DFT results

InAl3N4 (Pm) by PBE → atomic volume 11.9 Å3/atom
BaPbSn2O6 (No. 123), biaxially strained by -1.6% in the (001) plane by PBE → average of the two in-plane principal stresses (tension taken as positive) -4.912 GPa
TiN (Fm-3m), on the lattice of ZrN by PBE+D2 (remark: without LO-TO splitting) → highest-frequency Γ mode without LO–TO splitting 235 cm-1
Si2SnGe (No. 157), -3% biaxial strain in (0001), no Poisson relaxation by PBEsol → strain-induced change in total energy 26.06 meV per atom, average of the two in-plane principal stresses (tension taken as positive) -6.211 GPa